Relaxed structures from a DFT study of these cases:
- an O vacancy with added Cl near the interface of monoclinic HfO2(001) on amorphous SiO2
- an O vacancy near the interface of monoclinic HfO2(001) on amorphous SiO2

They can include metastable forms and reference structures, such as a clean host or a free molecule. Learned potentials proposed many of the starting structures, and made any amorphous part.

A periodic cell (ClHf50O177Si39, charge -4, net moment 1 μB), relaxed in r2SCAN:
267
Lattice="11.4649 0 0 0.1224 11.5557 0 0 0 26.6217" pbc="T T T"
O 10.535 1.805 0.117
O 0.488 4.142 0.111
O 2.862 8.664 0.113
O 7.912 8.811 0.083
O 3.463 11.331 0.097
O 1.177 6.748 0.211
O 6.101 4.212 0.287
O 2.718 2.293 0.445
O 9.57 5.333 0.521
O 0.56 9.327 0.535
O 7.421 0.271 0.56
Hf 5.674 11.425 0.696
O 5.39 7.028 0.841
Hf 3.461 6.792 1.039
Hf 9.97 9.035 0.994
Hf 7.706 4.502 1.246
Hf 9.134 0.786 1.377
Hf 0.789 2.255 1.416
Hf 4.698 3.193 1.376
Hf 0.086 5.602 1.596
Hf 2.411 10.126 1.585
O 1.171 0.299 1.744
O 8.192 2.68 1.743
O 3.589 4.885 1.746
Hf 6.802 7.996 1.693
O 5.878 9.757 1.893
O 10.616 7.394 1.999
O 5.446 1.462 2.332
O 10.112 10.677 2.383
O 7.727 6.177 2.475
O 0.914 3.954 2.579
O 3.33 8.399 2.58
O 10.49 1.774 2.656
O 8.594 8.681 2.726
O 6.258 4.041 2.821
O 1.741 6.368 2.768
O 3.88 10.999 2.779
O 8.084 0.544 3.25
O 3.504 2.862 3.221
O 10.317 5.162 3.247
O 1.275 9.789 3.287
O 5.913 7.624 3.529
Hf 0.249 0.187 3.607
Hf 7.173 2.312 3.661
Hf 2.611 4.663 3.7
Hf 9.51 6.991 3.722
Hf 4.867 9.396 3.767
Hf 3.983 1.081 4.052
Hf 10.94 3.287 4.098
Hf 1.786 8.007 4.123
Hf 8.702 10.336 4.093
Hf 6.333 5.71 4.18
O 2.036 0.696 4.523
O 8.858 3.057 4.476
O 4.334 5.443 4.457
O 11.243 7.616 4.55
O 6.68 10.063 4.468
O 5.894 1.356 5.029
O 1.391 3.65 5.123
O 8.239 5.968 5.12
O 10.564 10.617 5.052
O 3.668 8.295 5.162
O 11.183 1.519 5.344
O 6.622 3.835 5.383
O 2.071 6.122 5.387
O 8.971 8.424 5.383
O 4.419 10.756 5.37
O 3.645 2.081 5.932
O 10.543 4.387 5.935
O 1.39 9.011 5.94
O 8.301 11.344 5.926
O 5.975 6.63 6.057
Hf 1.635 1.762 6.284
Hf 8.536 4.074 6.311
Hf 10.873 8.685 6.337
Hf 6.314 11.004 6.307
Hf 3.939 6.406 6.36
Hf 9.938 0.445 6.7
Hf 5.367 2.789 6.715
Hf 0.79 5.094 6.755
Hf 7.727 7.375 6.792
Hf 3.131 9.709 6.756
O 8.985 2.257 7.098
O 4.387 4.571 7.103
O 6.747 9.162 7.096
O 2.18 11.486 7.087
O 11.343 6.907 7.207
O 6.252 1.091 7.661
O 1.692 3.398 7.709
O 10.924 10.318 7.659
O 8.621 5.686 7.751
O 4.033 8.002 7.756
O 0.135 1.334 7.933
O 7.061 3.666 7.99
O 2.474 5.97 8.011
O 4.821 10.57 7.955
O 9.385 8.245 8.051
O 8.87 0.127 8.536
O 2.043 9.354 8.527
O 4.345 2.492 8.559
O 11.201 4.775 8.596
O 6.703 7.074 8.668
Hf 7.94 1.928 8.909
Hf 3.369 4.26 8.947
Hf 5.701 8.855 8.933
Hf 1.114 11.172 8.906
Hf 10.289 6.579 9.066
Hf 4.753 0.666 9.333
Hf 0.227 2.949 9.336
Hf 7.18 5.244 9.42
Hf 2.529 7.597 9.444
Hf 9.42 9.882 9.393
O 2.735 0.347 9.656
O 7.427 9.538 9.731
O 9.682 2.523 9.791
O 5.153 4.957 9.801
O 0.561 7.168 9.942
O 11.281 10.203 10.235
O 6.665 0.919 10.258
O 2.091 3.219 10.273
O 9.029 5.508 10.386
O 4.471 7.79 10.367
O 0.478 1.107 10.524
O 5.174 10.271 10.527
O 7.404 3.391 10.572
O 2.888 5.642 10.59
O 9.768 8.02 10.775
O 4.388 1.616 11.128
O 2.138 8.839 11.091
O 11.32 3.969 11.191
O 8.941 10.995 11.176
O 6.778 6.185 11.478
Hf 2.339 1.224 11.555
Hf 9.293 3.638 11.578
Hf 4.792 5.935 11.582
Hf 7.04 10.419 11.634
Hf 0.207 8.364 11.748
Hf 10.527 0.265 11.822
Hf 6.256 2.194 11.91
Hf 3.912 9.442 11.916
Hf 1.603 4.615 11.961
O 2.986 11.094 12.24
Hf 8.495 7.041 12.34
O 7.602 8.759 12.426
O 5.168 3.968 12.474
O 1.535 6.858 12.513
O 11.148 10.064 12.747
O 2.622 2.931 12.799
O 6.669 0.467 12.92
O 4.068 7.609 12.948
O 8.068 2.683 12.97
O 0.669 0.605 13.096
O 9.418 5.038 13.053
O 3.346 5.304 13.206
O 10.563 7.183 13.206
O 5.332 10.228 13.192
Si 4.062 3.27 13.513
Si 2.778 6.794 13.538
O 4.966 1.859 13.628
O 0.555 4.859 13.613
Si 10.674 5.66 13.905
Si 5.275 0.141 14.016
Si 8.969 1.592 13.97
O 1.589 9.4 14.006
Si 0.613 10.84 14.111
O 8.043 6.868 14.335
O 3.767 0.053 14.706
Cl 10.588 2.625 14.905
O 3.843 3.632 15.047
O 10.71 10.588 15.044
O 2.432 7.182 15.068
O 6.085 0.088 15.443
O 8.043 1.705 15.394
Si 1.884 8.671 15.443
O 10.566 5.613 15.528
O 1.454 11.477 15.451
Si 8.186 7.376 15.831
Si 2.955 11.151 15.892
O 9.281 8.568 15.951
O 3.022 9.533 16.195
Si 10.568 9.494 16.191
Si 6.766 1.291 16.258
O 0.493 8.622 16.259
O 6.75 7.851 16.398
O 5.776 2.585 16.542
Si 4.447 3.504 16.517
O 4.686 5.05 16.942
O 8.638 6.282 16.989
Si 10.126 5.668 17.075
O 3.235 0.296 17.301
O 3.263 2.935 17.468
O 4.472 7.638 17.576
O 10.374 10.232 17.61
Si 5.969 8.265 17.725
O 7.088 0.712 17.759
O 11.224 6.627 17.811
Si 4.006 6.124 17.935
O 6.157 9.851 17.881
O 2.394 6.043 17.991
O 10.096 4.38 18.111
Si 2.909 1.559 18.226
O 1.357 1.528 18.679
Si 6.944 10.991 18.715
Si 1.02 6.365 18.782
O 6.508 7.642 19.144
Si 10.007 10.489 19.135
O 8.391 10.527 19.319
O 4.65 5.76 19.38
O 3.878 1.517 19.512
O 10.59 0.308 19.604
Si 10.673 4.264 19.645
O 0.595 5.11 19.72
O 1.27 7.67 19.685
Si 0.303 1.368 19.895
O 10.662 9.311 20.05
O 5.937 11.283 19.954
O 11.001 2.763 20.097
Si 5.956 6.433 20.055
O 7.176 5.401 20.254
O 1.754 10.084 20.471
Si 4.742 0.731 20.612
Si 0.671 8.867 20.561
O 9.639 4.829 20.765
O 1.148 0.954 21.234
O 5.674 1.796 21.375
Si 8.194 4.994 21.447
O 5.416 6.874 21.526
O 3.76 11.515 21.547
Si 2.163 11.194 21.602
O 5.117 4.246 21.986
O 7.636 3.579 22.067
O 0.549 8.42 22.111
Si 6.122 3.015 22.313
Si 4.972 5.743 22.605
O 8.211 6.182 22.577
O 1.716 10.562 23.036
O 3.495 5.907 23.163
Si 0.722 9.316 23.451
O 5.972 2.436 23.819
O 5.985 5.834 23.856
Si 7.379 6.619 23.933
O 10.743 9.827 23.924
O 7.103 8.182 24.199
O 10.103 0.722 24.343
O 1.682 4.729 24.412
O 11.326 2.944 24.467
O 8.254 10.413 24.477
O 3.498 1.413 24.576
Si 3.193 5.207 24.616
O 1.313 8.406 24.631
O 10.676 5.455 24.755
Si 9.778 10.784 24.795
Si 4.757 2.422 24.883
O 4.118 3.896 24.871
Si 0.322 4.346 25.13
Si 11.142 1.558 25.247
O 8.155 6.038 25.219
Si 7.246 9.413 25.287
O 1.127 0.836 25.517
O 5.909 10.183 25.699
O 3.474 6.223 25.771
Si 9.673 6.222 25.765
Si 2.696 1.054 25.959
O 10.14 7.727 25.982
Si 1.361 8.238 26.236
O 5.213 1.862 26.341
O 9.95 10.752 26.401

A periodic cell (ClHf50O177Si39, charge +2, net moment 1 μB), relaxed in r2SCAN:
267
Lattice="11.4649 0 0 0.1224 11.5557 0 0 0 26.6217" pbc="T T T"
O 0.536 4.087 0.04
O 10.513 1.847 0.097
O 2.857 8.655 0.091
O 7.946 8.843 0.123
O 3.432 11.321 0.052
O 1.165 6.746 0.207
O 6.185 4.172 0.28
O 2.776 2.286 0.49
O 9.654 5.294 0.515
O 0.56 9.34 0.471
O 7.375 0.346 0.653
O 5.441 7.03 0.749
Hf 5.478 11.4 0.806
Hf 3.529 6.783 0.941
Hf 9.992 8.994 0.979
Hf 0.806 2.246 1.197
Hf 7.791 4.477 1.223
Hf 9.229 0.784 1.429
Hf 4.752 3.216 1.351
Hf 2.371 10.091 1.54
Hf 0.145 5.577 1.568
O 3.626 4.894 1.731
Hf 6.838 7.954 1.668
O 1.188 0.315 1.763
O 8.304 2.637 1.765
O 5.904 9.71 1.898
O 10.648 7.351 1.995
O 5.521 1.434 2.326
O 7.763 6.149 2.446
O 10.168 10.677 2.412
O 0.933 3.758 2.538
O 3.301 8.376 2.564
O 10.801 1.733 2.715
O 8.635 8.66 2.72
O 3.938 11 2.654
O 6.324 4 2.805
O 1.71 6.267 2.801
O 8.152 0.535 3.249
O 3.596 2.848 3.208
O 10.341 5.104 3.211
O 1.273 9.74 3.273
O 5.91 7.57 3.494
Hf 0.238 0.002 3.661
Hf 7.173 2.285 3.68
Hf 2.652 4.613 3.683
Hf 9.52 6.965 3.707
Hf 4.867 9.335 3.728
Hf 3.997 1.054 4.021
Hf 10.888 3.354 4.145
Hf 1.805 7.918 4.128
Hf 8.691 10.289 4.099
Hf 6.345 5.672 4.163
O 1.975 0.783 4.384
O 8.884 3.018 4.489
O 4.35 5.377 4.467
O 6.682 10.017 4.457
O 11.256 7.554 4.551
O 5.89 1.309 5.016
O 10.576 10.549 5.047
O 1.344 3.63 5.087
O 8.248 5.924 5.096
O 3.685 8.237 5.153
O 11.185 1.465 5.318
O 4.388 10.723 5.304
O 6.635 3.774 5.374
O 2.094 6.075 5.401
O 8.979 8.388 5.362
O 3.627 2.043 5.89
O 10.528 4.39 5.93
O 1.398 8.968 5.912
O 8.306 11.319 5.913
O 5.988 6.585 6.044
Hf 1.624 1.744 6.275
Hf 8.512 4.059 6.337
Hf 10.885 8.625 6.328
Hf 6.306 10.963 6.282
Hf 3.96 6.351 6.372
Hf 9.936 0.419 6.707
Hf 5.349 2.75 6.712
Hf 3.146 9.642 6.732
Hf 0.806 5.056 6.773
Hf 7.725 7.352 6.767
O 2.169 11.441 7.012
O 9.026 2.251 7.149
O 4.403 4.529 7.135
O 6.761 9.139 7.101
O 11.355 6.858 7.218
O 10.916 10.279 7.638
O 6.255 1.048 7.658
O 1.685 3.351 7.7
O 8.598 5.664 7.738
O 4.05 7.951 7.765
O 0.134 1.295 7.932
O 4.815 10.524 7.912
O 7.051 3.627 7.981
O 2.481 5.911 8.033
O 9.388 8.202 8.016
O 8.863 0.08 8.521
O 4.316 2.429 8.534
O 2.054 9.296 8.504
O 11.155 4.689 8.585
O 6.702 7.056 8.671
Hf 1.145 11.12 8.839
Hf 7.953 1.876 8.908
Hf 5.709 8.824 8.944
Hf 3.349 4.203 8.974
Hf 10.276 6.525 9.032
Hf 4.756 0.594 9.277
Hf 9.412 9.818 9.339
Hf 0.182 2.892 9.369
Hf 7.096 5.222 9.394
Hf 2.553 7.546 9.447
O 2.761 0.254 9.632
O 7.444 9.556 9.743
O 9.656 2.416 9.941
O 5.121 4.901 9.851
O 0.583 7.061 9.901
O 11.324 10.091 10.177
O 6.647 0.84 10.277
O 2.032 3.176 10.291
O 8.974 5.41 10.343
O 4.483 7.739 10.395
O 0.514 0.971 10.521
O 7.338 3.32 10.521
O 5.188 10.235 10.515
O 2.874 5.594 10.647
O 9.741 7.901 10.711
O 4.361 1.631 11.051
O 2.165 8.788 11.125
O 11.255 3.942 11.213
O 9.041 11.003 11.164
Hf 2.371 1.182 11.503
Hf 9.206 3.782 11.508
O 6.756 6.12 11.529
Hf 7.116 10.499 11.618
Hf 4.747 5.903 11.652
Hf 0.178 8.135 11.708
Hf 6.153 2.213 11.789
Hf 10.886 11.347 11.761
Hf 3.917 9.422 11.906
Hf 1.577 4.58 12.034
O 3.116 11.118 12.307
Hf 8.43 7.06 12.417
O 7.579 8.802 12.378
O 5.018 3.851 12.494
O 1.512 6.807 12.601
O 11.073 9.711 12.704
O 2.551 2.859 12.814
O 7.338 0.751 12.945
O 4.047 7.659 13.018
O 0.796 0.516 13.084
O 7.59 3.165 13.05
O 9.356 4.968 13.094
O 5.546 10.555 13.085
O 10.524 7.052 13.186
O 3.32 5.337 13.308
Cl 10.088 1.939 13.429
O 4.823 1.608 13.601
Si 3.988 3.105 13.552
Si 2.762 6.833 13.637
O 0.471 4.723 13.653
Si 8.059 1.879 13.887
Si 10.612 5.569 13.963
Si 5.052 0.057 14.257
O 1.661 9.737 14.262
O 8.073 6.95 14.367
Si 0.898 11.199 14.446
O 3.942 10.998 15.049
O 10.839 10.974 15.011
O 3.772 3.423 15.076
O 2.33 7.349 15.109
O 6.124 0.277 15.437
O 7.991 1.909 15.482
O 10.428 5.393 15.559
Si 1.649 8.754 15.574
O 8.991 9.109 15.555
O 1.552 0.375 15.679
Si 8.221 7.683 15.787
O 0.097 8.64 15.99
Si 10.38 9.77 16.02
Si 2.937 11.11 16.302
Si 6.705 1.426 16.409
O 6.754 7.904 16.4
Si 4.39 3.588 16.548
O 5.759 2.717 16.612
O 4.612 5.169 16.733
O 2.486 9.588 16.698
O 9.002 6.887 16.987
Si 10.241 5.859 17.105
O 3.45 0.37 17.523
O 10.232 10.386 17.491
O 3.285 3.027 17.571
O 0.116 6.6 17.623
O 4.539 7.719 17.625
O 7.077 0.803 17.835
Si 6.04 8.335 17.77
Si 4.151 6.171 17.925
O 6.216 9.928 17.867
O 9.996 4.686 18.234
O 2.582 6.031 18.168
Si 3.001 1.672 18.399
O 1.439 1.537 18.742
Si 1.168 6.391 18.827
Si 6.942 11.046 18.784
Si 10.003 10.571 19.074
O 4.988 5.66 19.21
O 6.628 7.718 19.164
O 8.4 10.615 19.356
O 10.622 0.365 19.54
O 3.96 1.718 19.681
Si 10.691 4.384 19.705
O 1.319 7.73 19.697
O 0.633 5.183 19.754
Si 0.306 1.434 19.901
O 10.702 9.352 19.882
O 10.996 2.834 19.983
Si 6.13 6.447 20.031
O 5.879 11.307 19.969
O 7.379 5.485 20.321
Si 0.672 8.94 20.517
O 1.749 10.164 20.494
Si 4.771 0.786 20.718
O 9.784 4.874 20.956
O 1.091 1.021 21.281
O 5.809 1.724 21.516
O 5.438 6.832 21.46
O 3.609 0.041 21.604
Si 8.312 5.039 21.562
Si 2.133 11.269 21.632
O 5.198 4.202 21.977
O 7.729 3.619 22.15
O 0.448 8.528 22.076
Si 6.232 3.015 22.363
Si 5.014 5.711 22.545
O 8.272 6.219 22.708
O 3.527 5.835 23.104
O 1.676 10.624 23.075
Si 0.713 9.344 23.438
O 6.063 2.496 23.904
O 5.972 5.837 23.85
Si 7.358 6.615 24.002
O 10.777 9.816 24.086
O 10.089 0.717 24.344
O 7.042 8.175 24.302
O 11.22 2.998 24.399
O 1.711 4.671 24.358
O 8.25 10.41 24.497
O 3.536 1.439 24.559
Si 3.218 5.178 24.556
O 1.334 8.374 24.578
O 10.706 5.513 24.745
Si 9.762 10.794 24.827
Si 4.812 2.438 24.895
O 4.136 3.896 24.972
Si 0.327 4.368 25.045
Si 11.087 1.626 25.182
O 8.125 6.044 25.325
Si 7.262 9.418 25.322
O 1.119 1.064 25.634
O 3.435 6.232 25.708
Si 9.677 6.215 25.764
O 5.993 10.282 25.823
Si 2.748 1.101 25.93
O 10.135 7.724 26.01
Si 1.363 8.219 26.173
O 5.199 1.828 26.375
O 9.839 10.831 26.476

A periodic cell (ClHf50O177Si39, charge +3), relaxed in r2SCAN:
267
Lattice="11.4649 0 0 0.1224 11.5557 0 0 0 26.6217" pbc="T T T"
O 0.54 4.088 0.04
O 10.508 1.828 0.09
O 2.879 8.649 0.102
O 7.946 8.831 0.106
O 3.474 11.331 0.083
O 1.168 6.75 0.18
O 6.156 4.142 0.268
O 2.798 2.292 0.522
O 9.653 5.282 0.527
O 0.579 9.324 0.481
O 7.446 0.277 0.619
Hf 5.65 11.397 0.714
O 5.416 6.978 0.787
Hf 3.493 6.786 1.032
Hf 9.994 9.004 0.977
Hf 0.792 2.234 1.204
Hf 7.772 4.487 1.219
Hf 9.159 0.779 1.394
Hf 4.719 3.184 1.395
Hf 2.415 10.111 1.548
Hf 0.131 5.569 1.574
Hf 6.828 7.965 1.659
O 1.201 0.314 1.767
O 8.304 2.673 1.773
O 3.621 4.881 1.754
O 5.879 9.713 1.886
O 10.654 7.352 1.996
O 5.489 1.436 2.363
O 7.761 6.154 2.442
O 10.146 10.679 2.398
O 0.927 3.772 2.537
O 3.309 8.363 2.574
O 10.817 1.744 2.721
O 8.617 8.659 2.711
O 6.31 4.014 2.801
O 1.727 6.284 2.774
O 3.893 10.968 2.752
O 3.57 2.849 3.24
O 10.344 5.112 3.218
O 8.156 0.555 3.271
O 1.264 9.736 3.266
O 5.911 7.576 3.489
Hf 0.228 0.004 3.649
Hf 7.155 2.286 3.68
Hf 2.636 4.614 3.694
Hf 9.512 6.969 3.702
Hf 4.865 9.347 3.745
Hf 3.991 1.045 4.034
Hf 10.877 3.348 4.143
Hf 1.792 7.932 4.129
Hf 8.687 10.3 4.089
Hf 6.337 5.677 4.16
O 1.957 0.784 4.4
O 8.871 3.032 4.49
O 4.339 5.391 4.467
O 6.678 10.027 4.459
O 11.25 7.556 4.553
O 5.888 1.312 5.039
O 10.571 10.547 5.045
O 1.329 3.628 5.096
O 8.239 5.927 5.097
O 3.674 8.244 5.159
O 11.167 1.468 5.324
O 4.394 10.722 5.343
O 6.619 3.78 5.375
O 2.079 6.074 5.397
O 8.971 8.388 5.36
O 3.617 2.038 5.911
O 10.516 4.391 5.938
O 1.391 8.972 5.923
O 8.305 11.313 5.92
O 5.978 6.592 6.046
Hf 1.613 1.743 6.273
Hf 8.502 4.061 6.331
Hf 10.874 8.63 6.324
Hf 6.308 10.967 6.292
Hf 3.951 6.355 6.366
Hf 9.929 0.422 6.702
Hf 5.343 2.749 6.713
Hf 3.143 9.647 6.739
Hf 0.792 5.057 6.769
Hf 7.719 7.354 6.764
O 2.162 11.441 7.027
O 4.389 4.53 7.135
O 6.754 9.139 7.11
O 9.013 2.251 7.151
O 11.344 6.861 7.22
O 10.909 10.283 7.644
O 6.248 1.049 7.673
O 1.675 3.358 7.709
O 8.59 5.667 7.744
O 4.042 7.952 7.773
O 0.125 1.3 7.936
O 4.81 10.522 7.933
O 7.04 3.63 7.983
O 2.47 5.92 8.034
O 9.379 8.207 8.018
O 8.854 0.083 8.527
O 4.312 2.43 8.549
O 2.049 9.299 8.526
O 11.147 4.695 8.594
O 6.691 7.054 8.677
Hf 1.134 11.125 8.839
Hf 7.944 1.878 8.904
Hf 5.701 8.82 8.946
Hf 3.34 4.203 8.965
Hf 10.269 6.527 9.027
Hf 4.749 0.593 9.281
Hf 9.408 9.825 9.333
Hf 0.174 2.894 9.365
Hf 7.088 5.221 9.39
Hf 2.544 7.539 9.438
O 2.754 0.249 9.647
O 7.44 9.555 9.748
O 9.649 2.423 9.942
O 5.11 4.903 9.853
O 0.571 7.08 9.905
O 11.319 10.085 10.188
O 6.639 0.836 10.288
O 2.03 3.165 10.299
O 8.963 5.421 10.358
O 4.463 7.74 10.407
O 0.504 0.974 10.52
O 7.331 3.32 10.523
O 5.186 10.228 10.527
O 2.859 5.592 10.644
O 9.721 7.908 10.719
O 4.355 1.621 11.068
O 11.254 3.941 11.222
O 2.156 8.797 11.156
O 9.034 11.006 11.161
Hf 2.362 1.192 11.497
Hf 9.202 3.781 11.508
O 6.745 6.117 11.531
Hf 7.107 10.517 11.608
Hf 4.741 5.893 11.653
Hf 0.158 8.155 11.71
Hf 6.155 2.216 11.797
Hf 10.874 11.354 11.759
Hf 3.927 9.404 11.917
Hf 1.586 4.573 12.019
O 3.148 11.125 12.328
Hf 8.432 7.05 12.381
O 7.557 8.793 12.358
O 5.013 3.843 12.503
O 1.512 6.835 12.597
O 11.053 9.724 12.717
O 2.548 2.855 12.82
O 7.342 0.752 12.948
O 7.607 3.162 13.049
O 4.056 7.654 13.032
O 0.822 0.497 13.062
O 9.35 4.987 13.092
O 5.548 10.552 13.085
O 10.521 7.067 13.181
O 3.307 5.338 13.296
Cl 10.104 1.939 13.429
O 4.821 1.598 13.616
Si 3.986 3.09 13.563
O 0.483 4.768 13.642
Si 2.764 6.834 13.645
Si 8.07 1.875 13.891
Si 10.607 5.588 13.959
Si 5.061 0.049 14.274
O 8.064 6.99 14.345
O 1.671 9.727 14.253
Si 0.92 11.195 14.441
O 10.864 10.99 15.015
O 3.772 3.436 15.079
O 2.326 7.342 15.114
O 3.969 10.956 15.065
O 6.147 0.27 15.437
O 8.007 1.905 15.484
O 10.42 5.39 15.547
O 8.993 9.136 15.537
Si 1.647 8.75 15.574
O 1.589 0.381 15.653
Si 8.221 7.714 15.778
O 11.554 8.639 15.97
Si 10.387 9.783 16.014
Si 2.951 11.101 16.306
Si 6.719 1.422 16.413
O 6.758 7.932 16.393
O 5.767 2.709 16.597
Si 4.402 3.587 16.551
O 4.64 5.164 16.739
O 2.471 9.588 16.701
O 9.008 6.902 16.958
Si 10.241 5.864 17.094
O 3.466 0.366 17.52
O 10.236 10.381 17.489
O 3.297 3.023 17.571
O 0.122 6.601 17.594
O 4.542 7.718 17.611
O 7.087 0.803 17.84
Si 6.037 8.345 17.769
Si 4.157 6.17 17.921
O 6.206 9.938 17.874
O 2.585 6.019 18.136
O 9.991 4.696 18.22
Si 3.008 1.668 18.396
O 1.443 1.524 18.723
Si 1.177 6.391 18.799
Si 6.947 11.048 18.792
Si 10.008 10.565 19.075
O 4.977 5.676 19.222
O 6.628 7.723 19.157
O 8.405 10.604 19.353
O 10.624 0.363 19.533
O 1.341 7.742 19.647
O 3.959 1.713 19.682
Si 10.695 4.386 19.686
O 0.632 5.197 19.735
Si 0.31 1.433 19.884
O 10.713 9.347 19.88
O 11.007 2.837 19.95
Si 6.13 6.458 20.035
O 5.892 11.317 19.981
O 7.38 5.496 20.317
Si 0.694 8.934 20.491
O 1.755 10.171 20.473
Si 4.767 0.784 20.725
O 9.787 4.863 20.939
O 1.096 1.028 21.266
O 5.784 1.729 21.538
Si 8.317 5.027 21.545
O 5.447 6.846 21.469
O 3.606 0.037 21.605
Si 2.13 11.272 21.618
O 5.186 4.219 21.989
O 0.502 8.491 22.046
O 7.723 3.608 22.122
Si 6.224 3.027 22.358
Si 5.019 5.729 22.555
O 8.293 6.183 22.713
O 3.537 5.877 23.135
O 1.662 10.625 23.056
Si 0.723 9.325 23.405
O 6.075 2.535 23.912
O 5.978 5.843 23.862
Si 7.38 6.593 23.996
O 10.756 9.757 24.011
O 10.149 0.678 24.32
O 1.694 4.695 24.349
O 7.108 8.162 24.266
O 11.243 2.976 24.4
O 8.262 10.424 24.499
O 3.564 1.454 24.597
Si 3.2 5.187 24.558
O 1.354 8.391 24.571
O 10.689 5.49 24.746
Si 9.795 10.759 24.795
Si 4.831 2.468 24.905
O 4.123 3.916 24.976
Si 0.319 4.353 25.046
Si 11.107 1.601 25.185
O 8.116 6.02 25.341
Si 7.274 9.407 25.29
O 1.145 1.075 25.668
O 5.955 10.206 25.746
O 3.375 6.217 25.76
Si 9.67 6.195 25.771
Si 2.775 1.1 25.968
O 10.131 7.705 26.012
Si 1.392 8.237 26.162
O 5.243 1.851 26.38
O 9.93 10.774 26.433
